Q: What does binary-encounter-Bethe (BEB) theory on Hartree-Fock orbitals with an ωB97M-V threshold give for gaseous SnEt2Cl2 (name: dichlorodiethyltin) (remark: not checked against measurements)?
A: The total electron-impact ionization cross section at 10 eV is 0.0202 Å², the total electron-impact ionization cross section at 12 eV is 0.362 Å², the total electron-impact ionization cross section at 15 eV is 2.38 Å², the total electron-impact ionization cross section at 20 eV is 7.23 Å², the total electron-impact ionization cross section at 30 eV is 14.0 Å² and the total electron-impact ionization cross section at 50 eV is 19.5 Å².

Task: estimate the binary-encounter-Bethe (BEB) theory on Hartree-Fock orbitals with an ωB97M-V threshold result for gaseous WClBr4 (name: tetrabromochlorotungsten) (remark: not checked against measurements; its ionization threshold is unsure; Hartree-Fock's electronic state may differ from DFT's).
Answer: total electron-impact ionization cross section at 10 eV 0.272 Å², total electron-impact ionization cross section at 12 eV 1.07 Å², total electron-impact ionization cross section at 15 eV 3.94 Å², total electron-impact ionization cross section at 20 eV 9.73 Å², total electron-impact ionization cross section at 30 eV 16.7 Å² and total electron-impact ionization cross section at 50 eV 21.7 Å²

Q: What does binary-encounter-Bethe (BEB) theory on Hartree-Fock orbitals with an ωB97M-V threshold give for gaseous Te(iPr)Cl (name: chloro(isopropyl)tellurium) (remark: not checked against measurements)?
A: The total electron-impact ionization cross section at 10 eV is 0.614 Å², the total electron-impact ionization cross section at 12 eV is 1.43 Å², the total electron-impact ionization cross section at 15 eV is 3.22 Å², the total electron-impact ionization cross section at 20 eV is 6.88 Å², the total electron-impact ionization cross section at 30 eV is 11.9 Å² and the total electron-impact ionization cross section at 50 eV is 15.6 Å².

Task: estimate the binary-encounter-Bethe (BEB) theory on Hartree-Fock orbitals with an ωB97M-V threshold result for gaseous SbHF (name: fluorohydridoantimony) (remark: not checked against measurements).
Answer: total electron-impact ionization cross section at 10 eV 0.183 Å², total electron-impact ionization cross section at 12 eV 0.576 Å², total electron-impact ionization cross section at 15 eV 1.31 Å², total electron-impact ionization cross section at 20 eV 2.48 Å², total electron-impact ionization cross section at 30 eV 4.16 Å² and total electron-impact ionization cross section at 50 eV 5.33 Å²

Task: estimate the binary-encounter-Bethe (BEB) theory on Hartree-Fock orbitals with an ωB97M-V threshold result for gaseous MoCl5(SMe2) (name: pentachloro(dimethyl sulfide)molybdenum) (remark: not checked against measurements; its ionization threshold is unsure; Hartree-Fock's electronic state may differ from DFT's).
Answer: total electron-impact ionization cross section at 10 eV 0.205 Å², total electron-impact ionization cross section at 12 eV 0.694 Å², total electron-impact ionization cross section at 15 eV 3.43 Å², total electron-impact ionization cross section at 20 eV 10.0 Å², total electron-impact ionization cross section at 30 eV 19.2 Å² and total electron-impact ionization cross section at 50 eV 26.6 Å²

Task: estimate the binary-encounter-Bethe (BEB) theory on Hartree-Fock orbitals with an ωB97M-V threshold result for gaseous SeCl(NCO) (name: chloro(isocyanato)selenium) (remark: not checked against measurements).
Answer: total electron-impact ionization cross section at 10 eV 0.150 Å², total electron-impact ionization cross section at 12 eV 0.519 Å², total electron-impact ionization cross section at 15 eV 1.37 Å², total electron-impact ionization cross section at 20 eV 3.49 Å², total electron-impact ionization cross section at 30 eV 6.79 Å² and total electron-impact ionization cross section at 50 eV 9.69 Å²

Task: estimate the binary-encounter-Bethe (BEB) theory on Hartree-Fock orbitals with an ωB97M-V threshold result for gaseous AlMe2(CH2tBu) (name: dimethyl(neopentyl)aluminium) (remark: not checked against measurements).
Answer: total electron-impact ionization cross section at 10 eV 0.148 Å², total electron-impact ionization cross section at 12 eV 0.668 Å², total electron-impact ionization cross section at 15 eV 2.56 Å², total electron-impact ionization cross section at 20 eV 7.84 Å², total electron-impact ionization cross section at 30 eV 15.3 Å² and total electron-impact ionization cross section at 50 eV 21.3 Å²

Q: What does binary-encounter-Bethe (BEB) theory on Hartree-Fock orbitals with an ωB97M-V threshold give for gaseous Ru(OAc)3 (name: tris(acetato)ruthenium) (remark: not checked against measurements; its ionization threshold is unsure; Hartree-Fock's electronic state may differ from DFT's)?
A: The total electron-impact ionization cross section at 10 eV is 0.153 Å², the total electron-impact ionization cross section at 12 eV is 0.368 Å², the total electron-impact ionization cross section at 15 eV is 1.48 Å², the total electron-impact ionization cross section at 20 eV is 5.61 Å², the total electron-impact ionization cross section at 30 eV is 13.5 Å² and the total electron-impact ionization cross section at 50 eV is 21.2 Å².